First-principles data

Crystal & Functional & VBO (film − the substrate) [eV] & CBO (film − the substrate) [eV] \\
\hline
Fd-3m Si(111) on P-3m1 MgAl2C2(0001) & r2SCAN+rVV10 with HSE06 band edges & 0.285 & -1.13 \\
Bi$_2$O$_3$ (010)/BiGaO$_3$ (001) interface & r2SCAN+rVV10 with HSE06 band edges & 0.438 & 0.557 \\
KF (100)/SrZnF$_4$ (001) interface & r2SCAN+rVV10 with HSE06 band edges & 0.391 & 1.13 \\
F-43m ZnSe(110) on C2/c V2Se9(110) & r2SCAN+rVV10 with HSE06 band edges & -0.0640 & 0.744 \\